Calculated properties

At the B3LYP-D4/C-PCM level, the first transition state in the aqueous cleavage of the Si-P bond of SiH2(OH)-PH2 (a cluster model of phosphorus-doped silicon) by OH⁻ (3 further explicit waters, etchant at 1 mol/L, associative path; at this point: Si-O forms) shows an interatomic distance r(Si-P) for the bond to the departing group of 2.269 Å, an imaginary frequency (absolute value) of 68 cm⁻¹, a length of the forming Si–O bond of 2.823 Å and a ∠(incoming group···central atom–leaving group) of 74 °. According to B3LYP-D4/C-PCM, the third intermediate in the aqueous oxidation of the Si-P bond of SiH2(OH)-PH2 (a cluster model of phosphorus-doped silicon) by peracetic acid (3 further explicit waters, etchant at 1 mol/L, multistep oxidation; at this point: with the bond whole after the oxidant has split) has an interatomic distance r(Si-P) for the bond to the departing group of 2.301 Å.